First-principles data

## orthorhombic InAl2NAs2 (Immm, #71)
GGA-PBEsol results
lowest zone-centre optic mode frequency (negative when imaginary): 69.08 cm⁻¹

## Cs2H6GeO6 (R-3)
optPBE-vdW results
lowest zone-centre optic mode frequency (negative when imaginary): 59.14 cm⁻¹

## rhombohedral ordered In0.2Al0.8P (R3m, #160), P = 4.5 GPa
GFN1-xTB (tight binding) results
lowest zone-centre optic mode frequency (negative when imaginary): 36.71 cm⁻¹

## orthorhombic gallium chloride GaCl (Cmcm, #63)
rVV10 results
lowest zone-centre optic mode frequency (negative when imaginary): 48.83 cm⁻¹

## trigonal intermetallic MgNi3Ag2 (P-3m1, #164), at the lattice parameters of MgPd3Ag2
HSE results
lowest zone-centre optic mode frequency (negative when imaginary): 68.88 cm⁻¹

## columbite TiO2
GGA-PBEsol results
lowest zone-centre optic mode frequency (negative when imaginary): 145.1 cm⁻¹
orientation-averaged phonon thermal conductivity at 300 K: 7.059 W/(m K)
average lattice thermal conductivity of the isotopically pure crystal at 300 K: 7.085 W/(m K)
expt.: TiO2 (P42/mnm): thermal conductivity 8.4 W/(m K) (polycrystal, 300 K, sample density 4.175 g/cm3)

## rhombohedral MgLa2GeO6 (R-3, #148), P = 15 GPa
GGA-PBEsol results
lowest zone-centre optic mode frequency (negative when imaginary): 35.23 cm⁻¹

## rhombohedral intermetallic Ca2CuZn3 (R-3m, #166)
PET-MAD-S 1.6 (machine-learned potential) results
lowest zone-centre optic mode frequency (negative when imaginary): 83.19 cm⁻¹

## hexagonal Pd2Ge (P-62m, #189), +1% (0001) biaxial strain
r²SCAN results
lowest zone-centre optic mode frequency (negative when imaginary): 53.59 cm⁻¹

## tetragonal ordered Hf0.25Zr0.75C (I4/mmm, #139)
PET-OMAD-S (machine-learned potential) results
lowest zone-centre optic mode frequency (negative when imaginary): 161.2 cm⁻¹

## rhombohedral lanthanum zinc titanium oxide La2ZnTiO6 (R-3, #148)
r²SCAN results
lowest zone-centre optic mode frequency (negative when imaginary): -30.45 cm⁻¹
mean electronic dielectric constant ε∞: 5.177
long-wavelength refractive index n∞ averaged over polarisation directions: 2.275
birefringence Δn (ne − no): -0.076

## Pb5Sb2OTe (P4/mmm)
r²SCAN results
lowest zone-centre optic mode frequency (negative when imaginary): -124.6 cm⁻¹